Computed values

Rh2O3(II)-type In2O3, Ga_In defect, dopant: Ga, 6.25% / HSE06@PBE / calculated widest gap near the Fermi level 2.451 eV / calculated gap between filled and empty levels 2.451 eV; vs lab value: undoped In2O3 (bixbyite): band gap = 2.9 eV (direct, dipole-forbidden)
GeBi2Sb2Te7 (P3m1), neutral Sb_Bi defect (site 1 of 2), cell size N_atoms = 36 / rev-vdW-DF2 / calculated widest gap near the Fermi level 0.224 eV / calculated gap between filled and empty levels 0.224 eV
wurtzite AlAs (P6_3mc), Zn_Al defect, dopant: Zn, 25% / LDA / calculated widest gap near the Fermi level 0.910 eV / calculated gap between filled and empty levels 0.000 eV; vs lab value: undoped AlAs (F-43m): band gap = 2.15 eV (300 K)
GaAlN2 (P3m1), C_N defect (next to 1 Al and 3 Ga), 1-in-16 replacement / GGA-PBE / calculated widest gap near the Fermi level 2.313 eV / calculated gap between filled and empty levels 0.000 eV